Computed values

According to r2SCAN, RbLiCdO2 (space group C2/m) (+3% biaxial strain in the (001) plane) has a longest distance from Li to its first shell of neighbours of 2.073 Å and a strain normal to the (001) plane of -2.411 %.

According to r2SCAN, anticotunnite lithium oxide has a longest distance from Li to its first shell of neighbours of 2.074 Å.

At the r2SCAN level, Li2ThSnSe4 (space group P2/m) (-1% biaxial strain in the (001) plane) shows a longest distance from Li to its first shell of neighbours of 2.940 Å and a strain normal to the (001) plane of 0.620 %.

According to r2SCAN, Li₂H₄O₂BrI (space group Pmm2) (+1% uniaxial strain along [001]) has a longest distance from Li to its first shell of neighbours of 2.053 Å and a mean transverse strain of -0.308 %.